{"compound": "Nb2O5", "space_group": "Pbam", "method": "MACE-MPA-0 (machine-learned potential)", "formation energy [eV/atom]": -2.7, "experimental value": "Nb2O5 (phase not stated): formation enthalpy -2.815 eV/atom (298 K)"}
{"compound": "Fe₈Co₄Si₃Ge", "space_group": "P-43m, #215", "method": "r2SCAN", "formation energy [eV/atom]": -0.3}
{"compound": "YSc₃CNS₂", "space_group": "C2/m, #12", "method": "PET-OMat-S (machine-learned potential)", "formation energy [eV/atom]": -1.6}
{"compound": "Co₃CuAl₄", "space_group": "P4/mmm, #123", "method": "MACE-MPA-0 (machine-learned potential)", "formation energy [eV/atom]": -0.5}
{"compound": "AsSeCl", "space_group": "P21/m", "method": "MACE-MPA-0+D3(BJ) (machine-learned potential)", "formation energy [eV/atom]": -0.5}
{"compound": "RbKLiAs", "space_group": "P2₁/m, #11", "method": "HSE06", "remark": "doubtful: it includes the strain energy of another functional's geometry", "formation energy [eV/atom]": -0.5}
{"compound": "Hf₅NbB₄", "space_group": "P4/m, #83", "method": "PBEsol", "formation energy [eV/atom]": -0.5}
{"compound": "Hf₃TiPt₆", "space_group": "Amm2, #38", "method": "PBEsol", "formation energy [eV/atom]": -1.1}
{"compound": "Rb2MnF5", "space_group": "P4/mmm", "method": "rSCAN", "remark": "not the ground state; doubtful: it includes the strain energy of another functional's geometry", "formation energy [eV/atom]": -3.0}
{"compound": "AgHg₂GaS₄", "space_group": "I-42m, #121", "method": "LDA", "remark": "doubtful: it includes the strain energy of another functional's geometry", "formation energy [eV/atom]": -0.4}
{"compound": "La₃BiO₃", "space_group": "C2/m, #12", "method": "r2SCAN+D3(BJ)-ATM", "formation energy [eV/atom]": -3.1}
{"compound": "V₃Ru", "space_group": "Cmcm, #63", "method": "PET-MAD-S 1.6 (machine-learned potential)", "formation energy [eV/atom]": -0.3}
{"compound": "NaAgGaBO₄", "space_group": "I-4, #82", "method": "PBEsol", "formation energy [eV/atom]": -1.7}
{"compound": "ScInSe₂", "space_group": "R3m, #160", "method": "PBEsol", "formation energy [eV/atom]": -1.2}
{"compound": "NbMoS2Se2", "space_group": "Imm2", "method": "HSE06", "remark": "doubtful: it includes the strain energy of another functional's geometry", "formation energy [eV/atom]": -0.9}
{"compound": "Ba₂Au₂Sn", "space_group": "Immm, #71", "method": "PBEsol", "formation energy [eV/atom]": -0.7}